Simulation summary

We ran r2SCAN on tetragonal Cu4 Ta1 Zn5 (P4/mmm, No. 123) and found that its Vzz at the Ta nucleus is 19.0 ×10²¹ V/m², its Ta quadrupolar asymmetry parameter ηQ is 0.00, its Ta quadrupolar coupling magnitude is 1460 MHz and its highest-frequency Ta NQR line is 313 MHz.